First-principles data

BaPO3 (P21/c, #14), uniaxially strained by +3% along [100], zero transverse strain / DFT (PBEsol) / computed direct gap E_g,dir: 5.045 eV
Sn3GeSi2N8 (Pm, #6), +1.5% (100) biaxial strain / PBE0@PBE / computed direct gap E_g,dir: 3.188 eV